DFT results

CPt3Sr (P4mm); DFT-PBEsol; incompressibility: 168 GPa